Simulation summary

[hybrid DFT (HSE06)] Ag2Al2TeSe3(20-1) slab [C2, #5], Ag termination above Se, from the bulk band edges: CBM depth below vacuum = 3.8 eV
[DFT (r2SCAN)] Sr2PrCu2GaO7(310) slab [Ima2, #46], Ga termination above O, from the bulk band edges (remark: 4f levels left out): CBM depth below vacuum = 3.8 eV
[DFT (r2SCAN)] yttrium polyphosphate(001) slab [P21/m, #11], YO termination above O and 2 O, from the bulk band edges: CBM depth below vacuum = 0.6 eV
[DFT (r2SCAN)] Zn2Fe2OTe3 [P-4m2], (001) surface, ending in half a plane of Te over Zn, from the bulk band edges: CBM depth below vacuum = 4.3 eV
[r2SCAN+rVV10] Ca3AsBr3 [Pm-3m], (100) surface, ending in Ca2AsBr over CaBr2, from the bulk band edges: CBM depth below vacuum = 2.4 eV
[DFT (r2SCAN)] CuGaSeS(110) slab [I212121, #24], CuGaS2 termination above CuGaSe2, from the bulk band edges: CBM depth below vacuum = 4.3 eV
[DFT (r2SCAN)] K2(OH)Br [P21/m], (001) surface, ending in K over Br, from the bulk band edges: CBM depth below vacuum = 0.5 eV
[hybrid DFT (HSE06)] Ca2SnSe3 [Immm], (103) surface, ending in Ca2SnSe3 over Ca2SnSe3, from the bulk band edges: CBM depth below vacuum = 2.4 eV
[r2SCAN+rVV10] Mg2SnSiAs4(110) slab [I-4, #82], As termination above MgSn, from the bulk band edges: CBM depth below vacuum = 3.8 eV
[hybrid DFT (HSE06)] Ag3VSe2S2(010) slab [Cmm2, #35], half a layer of Ag termination above S, from the bulk band edges: CBM depth below vacuum = 5.2 eV
[r2SCAN+U] Sc2V2O7 [P-1], (001) surface, ending in ScO over O, from the bulk band edges: CBM depth below vacuum = 4.0 eV
[hybrid DFT (HSE06)] tin(II) sulfide(010) slab [Cmc21, #36], Sn termination above S, from the bulk band edges: CBM depth below vacuum = 3.4 eV; vs observed: SnS (Pnma): electron affinity 3.65 eV (single crystal, 300 K, XPS and IPES)
[hybrid DFT (HSE06)] La3MnFeS7 [P63], (10-10) surface, ending in half a plane of Mn over S, from the bulk band edges: CBM depth below vacuum = 3.0 eV
[hybrid DFT (HSE06)] InSiS3(2-1-15) slab [P-31m, #162], S (out of In2S6) termination above 3 S (out of In2S6), Si, In2S3 (out of In2S6), Si, Si, In2S5 (out of In2S6) and Si, from the bulk band edges: CBM depth below vacuum = 5.2 eV
[hybrid DFT (HSE06)] BaCu3InS4(100) slab [Ama2, #40], half a layer of Ba termination above S, from the bulk band edges: CBM depth below vacuum = 1.9 eV
[DFT (r2SCAN)] Ba4YSbO8 [Cmmm], (101) surface, ending in O over Ba4YSbO6, from the bulk band edges: CBM depth below vacuum = 0.4 eV